DFT results

r2SCAN+rVV10 predicts that BaLuYSn₂Se (#59) has a net magnetic moment μ of 0.00 μ_B/atom. r2SCAN+rVV10 predicts that NaZr₂CH₂ (#164) has a net magnetic moment μ of 0.00 μ_B/atom. r²SCAN gives LiCuO₂ (#58) a net magnetic moment μ of 0.00 μ_B/atom. r²SCAN predicts that Li₂Zn₂GaAlAs₄ (#121) has a net magnetic moment μ of 0.00 μ_B/atom. r²SCAN predicts that Sc₇In₂B₁₀Sb (#156) has a net magnetic moment μ of 0.00 μ_B/atom. r²SCAN predicts that TaVMo₄ (#65) has a net magnetic moment μ of 0.00 μ_B/atom. r²SCAN gives Ti4N5 (C2/m) a net magnetic moment μ of 0.00 μ_B/atom. r²SCAN gives LaPt₅ (#191) a net magnetic moment μ of 0.00 μ_B/atom.